{"compound": "defect complex of Si_Zn and H near the interface of amorphous Al₂O₃ on amorphous InGaZn₄O₇", "system": "2.6 Å deep in a-InGaZn₄O₇, measured from interface 1", "method": "r2SCAN", "remark": "one site in one model; one charge is only metastable; the glass itself may hold the carrier; includes a wider rearrangement of the stack; the same calculation in HSE06 missed its lab check", "transition level above valence band of amorphous InGaZn4O7 (+3/+1) [eV]": 1.60}
{"compound": "Ga_Hf defect near the interface between amorphous HfO₂ and the amorphous InGaZn₄O₇ beneath it", "system": "d = 6.1 Å from interface 1 into a-HfO₂, local coordination 7 × O", "method": "TASK", "remark": "one site in one model; includes a wider rearrangement of the stack; the same calculation in HSE06 missed its lab check", "transition level above valence band of amorphous InGaZn4O7 (+1/-1) [eV]": 0.53}